Computed values

Ag2BeSiO4 (Pc, No. 7) / DFT (r2SCAN) / magnetic moment 0.00 μ_B/atom
LiCa4B3N6 (Im-3m, No. 229) / DFT (r2SCAN) / magnetic moment 0.00 μ_B/atom